{"formula": "CsB3H8 (cesium octahydridotriborate)", "sg": "Cmcm", "xc": "r2SCAN", "formation energy per atom [eV atom⁻¹]": -0.28}
{"formula": "SnTa3Te6", "sg": "P63/mcm", "xc": "r²SCAN+rVV10", "formation energy per atom [eV atom⁻¹]": -0.32}
{"formula": "CsLuZnTeSe2", "sg": "Cmcm", "xc": "r²SCAN+rVV10", "formation energy per atom [eV atom⁻¹]": -1.48}
{"formula": "Sr3Cu2IrO9", "sg": "P-3m1", "xc": "r2SCAN", "formation energy per atom [eV atom⁻¹]": -1.74}
{"formula": "Ac2SiCl2", "sg": "P-3m1", "xc": "r²SCAN+rVV10", "formation energy per atom [eV atom⁻¹]": -1.91}
{"formula": "KGa2UCl8", "sg": "P2/m", "xc": "r²SCAN+rVV10", "formation energy per atom [eV atom⁻¹]": -1.62}
{"formula": "Sc3AgIn2", "sg": "P4/mmm", "xc": "r2SCAN", "formation energy per atom [eV atom⁻¹]": -0.45}
{"formula": "Zr2Pd3Pt3", "sg": "Pmmm", "xc": "r2SCAN", "formation energy per atom [eV atom⁻¹]": -0.99}